triclinic Pb15RuTe24 (P1) was studied in r²SCAN+rVV10, where its net moment equals 0.00 μB per atom.
Within r²SCAN, Zr4RuPd (P4/mmm) is found to have a net moment of 0.00 μB per atom.